First-principles data

r2SCAN+SOC gives a (100)-oriented surface of AlAuTa2 (I4/mmm, tetragonal) (7.8-Å-thick slab) a density of states within about 0.2 eV of the Fermi energy of 0.661 states/eV per atom. r2SCAN gives Ge3Ni2SnSr2 (Cm, monoclinic) a volume per atom of 21 A^3/atom. PBEsol predicts that a neutral Al vacancy in Ti2ZnAl (P4/mmm) (32-atom cell, from the pure elements) has a formation energy of 3.0 eV. HSE06 gives neutral magnesium on the platinum site (Mg(Pt)) (next to 2 Mg and 10 Pt) in MgPt3 (Cmmm, orthorhombic) (platinum-rich, 32 atoms/cell) (remark: doubtful: it includes the strain energy of another functional's geometry) a formation energy of 1.1 eV.